Simulation summary

Q: What does r2SCAN+rVV10 give for AlCl3 on TiN(111) with the next N layer replaced by a full layer of O (coverage 1.08 per nm², intact) (remark: an idealized termination; a bond of the surface opens)?
A: The shortest bond length between an Cl atom of the adsorbate and an Ti atom of the surface is 2.35 angstrom, the shortest bond length between an Al atom of the adsorbate and an O atom of the surface is 1.80 angstrom and the largest change in aluminum-chlorine bond length on adsorption is 0.308 angstrom.